Computed values

MACE-MPA-0 (machine-learned potential) predicts that KBiTi<sub>2</sub>O<sub>6</sub> in P4/mmm has a formation energy from the elements of -2.54 eV per atom.
DFT (PBEsol) gives InGaAl2S6 in Cm (remark: doubtful: it includes the strain energy of another functional's geometry) a formation energy from the elements of -0.83 eV per atom.
DFT (PBE) gives KTlIn2C2 in P-6m2 a formation energy from the elements of 0.81 eV per atom.
DFT (PBEsol) predicts that TiSi3O8 in R3m has a formation energy from the elements of -2.90 eV per atom.